When Al5Pt (P-3m1) is calculated with DFT-PBEsol, the DOS near EF (about ±0.2 eV) is 0.391 states/eV per atom.
When Pb3Au4La (P4/mmm) is calculated with WC (remark: doubtful), the DOS near EF (about ±0.2 eV) is 0.369 states/eV per atom.